DFT results

GW (G₀W₀@PBEsol) run on 2H-AlN, +2% [0001] uniaxial strain, lateral dimensions fixed finished: computed VBM–CBM gap = 5.64 eV; vs expt.: unstrained AlN (P63mc): band gap = 6.02 eV (298 K, direct)
GW (G₀W₀@PBE) run on rutile GeO2 (space group P42/mnm), started as rutile finished: computed VBM–CBM gap = 3.30 eV; vs expt.: optical gap = 5.35 eV (rutile, direct-allowed transition)